Calculated properties

We ran DFT-LDA on tetragonal LaGa₃Al (I4mm) and found that its average DOS within approximately ±0.2 eV of the Fermi level is 0.375 states/eV per atom. We ran r2SCAN-L on a (110) surface slab of TaNiGa (about 12 Å thick, with Sn for the outermost Ga) and found that its average DOS within approximately ±0.2 eV of the Fermi level is 0.701 states/eV per atom. We ran r2SCAN meta-GGA on the hexagonal Li₂ZnSi(0001) surface (P6₃/mmc) (8.1 Å film) and found that its average DOS within approximately ±0.2 eV of the Fermi level is 0.097 states/eV per atom. When a (100) surface slab of TiNiSi₂ (about 11 Å thick (on the ordered crystal's own axes)) is calculated with TM, the average DOS within approximately ±0.2 eV of the Fermi level is 0.754 states/eV per atom. We ran GGA-PBEsol on rhombohedral Sc₄RhPd₂Au (R3̄m) and found that its average DOS within approximately ±0.2 eV of the Fermi level is 0.654 states/eV per atom, its Voigt–Reuss–Hill shear modulus is 41.86 GPa, its Hill-averaged Young's modulus is 113.2 GPa, its elastic tensor component C11 is 186.6 GPa, its elastic tensor component C12 is 103.9 GPa and its elastic tensor component C13 is 93.98 GPa. When hexagonal Ti₂CSb (P6₃/mmc) is calculated with SOGGA, the average DOS within approximately ±0.2 eV of the Fermi level is 0.686 states/eV per atom. When CuZn8 (I4/mmm) is calculated with HSE12s, the average DOS within approximately ±0.2 eV of the Fermi level is 0.273 states/eV per atom. We ran HISS+SOC on the trigonal Sr₂PtIn₆(0001) surface (P3̄m1) (12.6 Å film) (remark: doubtful) and found that its average DOS within approximately ±0.2 eV of the Fermi level is 0.552 states/eV per atom.